{"compound": "monoclinic magnesium cyanamide", "space_group": "No. 12", "method": "PET-OMAD-S (machine-learned potential)", "average volume per atom [Å3/atom]": 11}
{"compound": "tetragonal IrNbNi2Ta2", "space_group": "No. 107", "method": "DFT (PBEsol)", "N(E) within ~0.4 eV of EF [states/eV per atom]": 0.908, "isotropic shear modulus μ (Hill approximation) [GPa]": 77.11, "aggregate Young's modulus Y (VRH) [GPa]": 208.9, "max. Γ phonon freq. (computed cell) [cm^-1]": 240.6, "ΔE_mix vs. P4/mmm Nb3IrNi2 and P4/mmm Ta3IrNi2 [meV atom⁻¹]": -1.393, "ν_VRH": 0.354}